Simulation summary

| Formula | Case | Functional | Remark | A_iso(¹³C) [MHz] | Dipolar ¹³C hyperfine coupling constant T (A∥ = a_iso + 2T) [MHz] |
|---|---|---|---|---|---|
| diamond (carbon) | substitutional molybdenum impurity (Mo_C), charge -1, spin 1/2, about D2d symmetry, nucleus: C with 3 C at 1.50 Å and 1 Mo at 1.86 Å, 1.86 Å from the atom with the most spin, mean of 4 alike | r2SCAN on HSE06 geometries | in a test radical the isotropic part was over 25% off the all-electron value | -12.0 | 0.84 |
| 4H-silicon carbide | fluorine–magnesium complex (F_C–Mg_Si), 4H polytype, charge 0, spin 1/2, on the hexagonal site of C and the quasi-cubic site of Si, about C1 symmetry, nucleus: C with 4 Si at 1.85 to 1.90 Å, 1.85 Å from the atom with the most spin | r2SCAN on HSE06 geometries | this charge is never the stable one; in a test radical the isotropic part was over 25% off the all-electron value | 18.3 | 4.91 |